monoclinic TiPt7 (No. 12), Mo-on-Ti substitution, 1/4 substitution; r²SCAN; unit cell dimension a: 5.559 Å; cell parameter along the b axis: 5.559 Å; c-axis length: 8.351 Å; average bond length at the dopant site (12 nearest neighbors): 2.743 Å; lattice volume change on a per-atom basis: 0.196 %
tetragonal Ag2CuAlSe4 (No. 82), In-on-Cu substitution, 1/4 substitution; PBEsol; unit cell dimension a: 5.818 Å; c-axis length: 11.21 Å; average bond length at the dopant site (4 nearest neighbors): 2.596 Å; lattice volume change on a per-atom basis: 2.518 %